Simulation summary

Q: What does r²SCAN give for N3ScTi2 in P-3m1?
A: The mass density is 5.05 g cm⁻³, the energy above the convex hull of competing phases is -3 meV atom⁻¹, the cohesive energy is 6.65 eV per atom and the electronic density of states at the Fermi level N(E_F) is 0.32 per eV per atom.

In the lab, GeHg2Se4 (I-4) shows a density of 7.2 g/cm³ (tetragonal, low-temperature modification, calculated from X-ray cell).
Task: estimate the r2SCAN+rVV10 result for GeHg2Se4 in I-4.
Answer: mass density 7.09 g cm⁻³ and cohesive energy 2.62 eV per atom

Task: estimate the r²SCAN result for LuRh3H8 in Pm-3m.
Answer: mass density 9.02 g cm⁻³, cohesive energy 3.49 eV per atom and electronic density of states at the Fermi level N(E_F) 0.134 per eV per atom

In the lab, F2Zn (P42/mnm) shows a cohesive energy of 244.8 kcal/mol (experimental atomization energy per formula unit). In the lab, F2Zn (tetragonal, P42/mnm) shows a density of 4.84 g/cm³.
Task: estimate the r²SCAN result for F2Zn in Pbcn.
Answer: mass density 5.05 g cm⁻³, energy above the convex hull of competing phases -2556 meV atom⁻¹ and cohesive energy 3.66 eV per atom

Task: estimate the r2SCAN+rVV10 result for AgO6V2 in P-1.
Answer: mass density 4.95 g cm⁻³ and cohesive energy 5.37 eV per atom

Q: What does r²SCAN give for HInS2 in P3m1?
A: The mass density is 3.70 g cm⁻³ and the cohesive energy is 3.15 eV per atom.

Measurements on N2O5 (P63/mmc) find a density of 2000 kg/m³ (solid, 298 K).
Task: estimate the r2SCAN+rVV10 result for nitronium nitrate (N2O5).
Answer: mass density 2.27 g cm⁻³, energy above the convex hull of competing phases 32 meV atom⁻¹ and cohesive energy 3.58 eV per atom

Task: estimate the r²SCAN result for NbO3Sn in R3m.
Answer: mass density 6.31 g cm⁻³, energy above the convex hull of competing phases 278 meV atom⁻¹, cohesive energy 5.69 eV per atom and electronic density of states at the Fermi level N(E_F) 0.34 per eV per atom